At the rMS-RPBEl level, ordered Mg$_{0.6}$Zn$_{0.2}$Cd$_{0.2}$ (space group Cm) (remark: doubtful: the cell and its end members may not have kept one structure) shows a ΔE$_{mix}$ vs. Immm Mg$_{3}$Zn$_{2}$ and Immm Mg$_{3}$Cd$_{2}$ of 7.739 meV atom⁻¹. At the DFT (LDA) level, ordered Mg$_{0.6}$Zn$_{0.3}$Cd$_{0.1}$ (space group Cm) (remark: doubtful: it includes the strain energy of another functional's geometry) shows a ΔE$_{mix}$ vs. Immm Mg$_{3}$Zn$_{2}$ and Immm Mg$_{3}$Cd$_{2}$ of 7.876 meV atom⁻¹.